Simulation summary

Compound; Method; Remark; Reaction enthalpy at 298 K [kJ/mol]; Gibbs energy of reaction at 298 K and 1 bar [kJ/mol]; Gibbs energy of reaction at 500 K and 1 bar [kJ/mol]; Gibbs energy of reaction at 700 K and 1 bar [kJ/mol]
the gas-phase reaction Mo(NEt2)5 → MoH(NEt2)4 + EtN=CHMe; ωB97M-V//PBE0-D3(BJ); not checked against measurements; 64.3; -6; -51; -96